DFT results

Crystal & Symmetry & System & Theory & Remark & Result \\
\hline
wurtzite ZnO (10-10) slab model (space group P63mc, 6 cation layers, no substrate) & - & double-sided adsorption, 1 NH$_3$ per side per (2×1) cell of 34 Å² & one-shot HSE06 on r2SCAN+rVV10 orbitals and geometries & this method missed its lab check; sensitive to the arrangement of H; the k-mesh can miss a band edge & bulk-referenced IP of the surface with the higher vacuum energy 5.15 eV; ionization energy from the bulk VBM at the surface with the lower vacuum level 5.12 eV \\
zirconium mononitride (ZrN) & Fm-3m, no. 225 & one H atom captured by the N monovacancy, H adjacent to 6 Zr & RPBE on rescaled r2SCAN geometries & not checked against measurements & vacancy trapping energy of interstitial hydrogen neglecting zero-point energy (positive when trapping is favorable) 1.82 eV; H–vacancy binding energy (relative to interstitial H, positive for attraction, with r2SCAN ZPE correction) 1.93 eV \\
gas-phase reaction ZnH(SiH3) → Zn + SiH4 & - & - & r2SCAN-D4//PBE0-D3(BJ) & not checked against measurements & single-step enthalpy barrier at 298 K 248.3 kJ mol⁻¹ \\
zinc-blende carborundum & - & silicon self-interstitial ($\mathrm{Si_{i}}$), 3C polytype, charge +1, spin 1/2, about Cs symmetry, nucleus: Si with 4 C at 1.85 to 1.97 Å and 1 Si at 2.48 Å, 2.48 Å from the atom with the most spin, mean of 2 alike & r2SCAN on HSE06 geometries & this charge is never the stable one; the state is in doubt & ∫(ρ↑ − ρ↓) dV over the atom's Voronoi cell 0.037 electrons \\